| Crystal | Symmetry | Case | Method | E_surf [J m-2] | measured |
|---|---|---|---|---|---|
| BaGd2O5Zn(210) surface | Pnma, no. 62 | - | r2SCAN | 1.14 | - |
| NiO6TeTi(100) surface | P4_2nm, no. 102 | - | r2SCAN+U | 1.20 | - |
| Ta(11-20) surface | P6_3/mmc, no. 194 | - | r2SCAN | 2.64 | Ta (Im-3m): mean surface energy = 2.5 J/m² (at the melting point) |
| Nb14S5(103) surface | Pnma, no. 62 | - | r2SCAN | 1.74 | - |
| AgCu2PSe4(102) surface | I-42m, no. 121 | - | r2SCAN | 0.36 | - |
| Cu3Mg2Pd(11-23) surface | R-3m, no. 166 | - | r2SCAN | 1.40 | - |
| Hf5TaGe4 | P4/m | (211) surface | r2SCAN | 1.95 | - |
| Er2PdSi3(20-21) surface | P6/mmm, no. 191 | - | r2SCAN | 1.30 | - |
| Sc3Ag4Al4 | Immm | (110) surface | LDA | 1.50 | - |
| Ge2Y(061) surface | Cmmm, no. 65 | - | r2SCAN | 0.74 | - |
| tetragonal Mo5Si3 | I4/mcm | (112) surface | r2SCAN | 2.55 | - |
| Al7La2Mg(111) surface | P-4m2, no. 115 | - | r2SCAN | 0.94 | - |